r2SCAN predicts that Al3SbAs2 (P3m1) (applied [11-20]–[1-100] shear of +2.25%) has an energy relative to the unstrained cell of 1.708 meV/atom and a shear stress of 0.973 GPa.